compound & symmetry & system & functional & remark & ⁹¹Zr Fermi contact term A$_{iso}$ [MHz] \\
\hline
monoclinic ZrO$_2$ & - & defect pair of C substituting for O and Hf substituting for Zr (C$_{O}$–Hf$_{Zr}$), charge +3, spin 1/2, on the O site with 3 Zr at a mean 2.09 Å, about C1 symmetry, nucleus: Zr with 6 O at 2.06 to 2.21 Å and 1 C at 2.33 Å, 2.33 Å from the atom with the most spin & PBEsol on HSE06 geometries & the isotropic part is numerically unsure by about 3 MHz; the isotropic part lacks core polarization & 4.87 \\
HfZrO4 & Pc & Ga on Hf's site next to W on Hf's site, polar orthorhombic phase, Hf and Zr in alternate (001) planes, charge -2, spin 3/2, about C1 symmetry, nucleus: Zr with 7 O at 2.04 to 2.25 Å, 3.43 Å from the atom with the most spin & DD-PBE0 on HSE06 geometries & hardly checked against measurements for such a metal; the isotropic part is numerically unsure by about 3 MHz; the isotropic part lacks core polarization & -5.48 \\